DFT (r2SCAN) predicts that yttrium lutetium bismuth oxide (YLuBiO2) [I4mm] has a crystallographic density Dx of 8.560 g/cm^3, a ⟨dNN⟩ of 2.456 angstrom, an a-axis lattice constant of 3.829 angstrom, a c lattice constant of 13.36 angstrom and an average Bi-site bond length (22 nearest neighbors) of 3.780 angstrom.
DFT (PBEsol) gives lanthanum bismuth antimonide (La2BiSb2) [Immm] a crystallographic density Dx of 7.905 g/cm^3, a ⟨dNN⟩ of 3.244 angstrom, an a-axis lattice constant of 4.451 angstrom, a b of 7.975 angstrom, a c lattice constant of 8.644 angstrom and an average La-site bond length (8 nearest neighbors) of 3.338 angstrom.
DFT (r2SCAN) predicts that ordered Sr0.5Ca0.5RuSi0.75Ge0.25 [I4mm] has a crystallographic density Dx of 5.244 g/cm^3, a ⟨dNN⟩ of 2.631 angstrom, an a-axis lattice constant of 6.072 angstrom, a c lattice constant of 14.03 angstrom, an average distance from Ge to its 4 nearest neighbors of 2.501 angstrom and an average distance from Si to its 4 nearest neighbors of 2.393 angstrom.
DFT (r2SCAN) gives TaNb2RuN4 [Pmm2] a crystallographic density Dx of 10.22 g/cm^3, a ⟨dNN⟩ of 2.180 angstrom, an a-axis lattice constant of 2.873 angstrom, a b of 5.857 angstrom, a c lattice constant of 5.059 angstrom and an average Ru-site bond length (6 nearest neighbors) of 2.300 angstrom.
DFT (r2SCAN) gives ordered Cs0.5Na0.5MgAs0.75P0.25 [I4mm] a crystallographic density Dx of 3.207 g/cm^3, a ⟨dNN⟩ of 2.924 angstrom, an a-axis lattice constant of 6.301 angstrom, a c lattice constant of 17.34 angstrom, an average distance from P to its 4 nearest neighbors of 2.661 angstrom and an average distance from As to its 4 nearest neighbors of 2.687 angstrom.
DFT (r2SCAN) predicts that the La-Ir-Au compound La2Ir2Au [Immm] has a crystallographic density Dx of 12.60 g/cm^3, a ⟨dNN⟩ of 2.785 angstrom, an a-axis lattice constant of 4.602 angstrom, a b of 5.831 angstrom, a c lattice constant of 8.438 angstrom and an average Au-site bond length (4 nearest neighbors) of 2.808 angstrom.
DFT (r2SCAN) gives the Ca-Y-Pt-Cd compound CaY3Pt4Cd2 [C2] a crystallographic density Dx of 9.975 g/cm^3, a ⟨dNN⟩ of 2.792 angstrom, an a-axis lattice constant of 7.417 angstrom, a b of 8.227 angstrom, a c lattice constant of 7.414 angstrom and a conventional unit cell angle β of 105.1 deg.
DFT (PBEsol) gives PtIr2 [P-3m1] a crystallographic density Dx of 22.28 g/cm^3, a ⟨dNN⟩ of 2.687 angstrom, an a-axis lattice constant of 2.731 angstrom, a c lattice constant of 6.686 angstrom and an average Pt-site bond length (12 nearest neighbors) of 2.747 angstrom.